First-principles data

r2SCAN+rVV10 run on TiSn15Te16 (Im-3m) finished: B0 = 39 GPa
r²SCAN run on RbMo3Se3 (P63/m) finished: ΔHf = -0.85 eV atom⁻¹
r²SCAN run on (331) Ca2Ir surface (Fm-3m) finished: surface energy per unit area = 0.75 J m⁻²
r²SCAN run on NaBa3N (P63/mmc) finished: mean atomic volume = 43.9 A^3/atom
r2SCAN+rVV10 run on Ho3GaTe2 (Immm) finished: shear modulus = 38 GPa, modulus of elasticity = 96 GPa
r²SCAN run on cubic double perovskite Ba2YbTaO6 (remark: the magnetic order is undecided) finished: maximum atomic magnetic moment μ_max = 0.94 μ_B, saturation magnetic polarisation Js = 0.08 T, ferromagnetic stabilization energy relative to the lowest competing magnetic order = 0.0 meV per magnetic atom
r²SCAN run on Zr3Tc2Tl (P4/mmm), (001) surface finished: work function Φ = 4.01 eV
r²SCAN run on Y2SiTe (R-3m), (10-14) surface (remark: on (10−14), next to Si and Y) finished: energy barrier for H2 dissociation from the molecularly adsorbed state (r²SCAN) = 0.64 eV, H2 dissociation barrier starting from the gas-phase molecule at the r2SCAN level = 0.466 eV, H2 dissociated-state energy with the fragments next to each other (r2SCAN meta-GGA) = 0.36 eV, H2 dissociation TS energy (r2SCAN) = 0.47 eV